Calculated properties

Al2As3In3P2 (space group R3m), in the unit cell of In3Ga2P2As3 by WC → calculated E_gap 0.45 eV
BeCd3Se4 (space group I-42m) by HSE06 → calculated E_gap 2.05 eV
TiMo2V (space group F-43m) by PBEsol → calculated E_gap 0.00 eV
NbS4Te2W2 (space group Cm), pressure: 1.5 GPa by HISS → calculated E_gap 0.00 eV
HgPdS2 (space group P3m1), in the unit cell of PtHgS2 by evGW0@r2SCAN → calculated E_gap 0.96 eV
delafossite InCuO2 (space group R-3m) by SOGGA → calculated E_gap 0.35 eV
Ag2PbS4Sr (space group I-42m), uniaxially strained by -1.5% along [100] by HSE06 → calculated E_gap 0.00 eV
AlMg2Pd (space group P63/mmc) by HSE06 → calculated E_gap 0.00 eV
Zr3TaC2N2 (space group R-3m), +3% biaxial strain in the (0001) plane by HSE06 → calculated E_gap 0.00 eV
KSbTe2 (space group R3m) by HSE06 → calculated E_gap 1.04 eV
KNaTiF6 (space group P312), +1% biaxial strain in the (10-10) plane by HSE06 → calculated E_gap 7.29 eV
Al2Ga3P3Se3 (space group Pm) by HSEsol → calculated E_gap 1.71 eV
AgBiBr6Cs2 double perovskite, pressure: 6 GPa by HSE06 → calculated E_gap 1.82 eV [measured: AgBiBr6Cs2 (double perovskite, Fm-3m) at ambient pressure: band gap = 1.95 eV]
Ag2FeS4Si (space group Fmm2) by HSE06 → calculated E_gap 2.81 eV
ordered Hg0.8Zn0.2S (space group I-4m2) by r2SCAN → calculated E_gap 0.16 eV
YAsTe (space group P4/nmm), at 4.5 GPa by PBEsol → calculated E_gap 0.00 eV
STeTi (space group P-3m1), ε_biax = -3% in the (0001) plane by rVV10 → calculated E_gap 0.00 eV
As2In7P2Sb3 (space group R3m), uniaxially strained by -1.2% along [0001] by HSE06 → calculated E_gap 0.00 eV
Be2KLiSb2 (space group P-3m1), in the unit cell of KLiBe2As2 by LDA → calculated E_gap 0.00 eV
SnNbAsO6 (space group P312) by HISS → calculated E_gap 2.87 eV
ORb2Se2Zn2 (space group C2/m), +2% strain along the [100] axis, no transverse cell relaxation by HSE06 → calculated E_gap 2.90 eV
AlGa2InO6 (space group R-3), pressure: 10 GPa by HSEsol → calculated E_gap 4.67 eV
Ba2S6WZn (space group Fm-3m) by HSE06 → calculated E_gap 0.43 eV
Br2ClK3 (space group P-3m1), pressure: 2 GPa by r2SCAN → calculated E_gap 5.44 eV
CrCuNiS4 (space group I222) by PBEsol+DMFT → calculated E_gap 0.00 eV
KCuTe (space group P63/mmc) by rev-vdW-DF2 → calculated E_gap 0.47 eV
AlInLi2SSe3 (space group Cm) by r2SCAN+D3(BJ)-ATM → calculated E_gap 2.10 eV
CaF2-type FeSi2, ε_biax = +0.5% in the (111) plane by r2SCAN → calculated E_gap 0.00 eV [measured: unstrained FeSi2 (β, Cmce): band gap = 0.85 eV (direct, approximate)]
AuSb (space group Fm-3m) by r2SCAN → calculated E_gap 0.00 eV
Ag2ScSe6Sr2Y (space group Cm) by HISS+SOC → calculated E_gap 1.62 eV
GaNiZn (space group P42/mmc) by AM05 → calculated E_gap 0.00 eV
CuO2Sc (space group C2/m) by r2SCAN → calculated E_gap 2.47 eV [measured: CuO2Sc (phase not stated): optical gap = 3.3 eV]